Computed values

| formula | system | functional | remark | lowest formation energy of an interfacial Cu vacancy (against bulk Cu) [eV] | lowest formation energy of an interfacial Cu interstitial (against bulk Cu) [eV] |
|---|---|---|---|---|---|
| coherent interface of Cu(111) with two sheets of h-BN | 1:1 lattice match, 0° rotation, strains of 0.7% and 0.7% in BN | r2SCAN+rVV10 | an idealized interface | 0.94 | 1.25 |